DFT results

crystal & space group & method & remark & κ$_e$ (Wiedemann–Franz, 300 K) [W/mK] & Pugh's ductility index (B/G) & speed of sound (longitudinal) [km s⁻¹] & transverse speed of sound [km s⁻¹] & Debye-averaged speed of sound [km s⁻¹] & Debye characteristic temperature [K] & minimum lattice thermal conductivity [W/mK] \\
\hline
Al$_3$Co$_2$Ti & P4/mmm, tetragonal & r2SCAN & metallic, and in good metals electrons carry most of the heat & 52 & 1.44 & 7.34 & 4.41 & 4.88 & 618 & 1.6 \\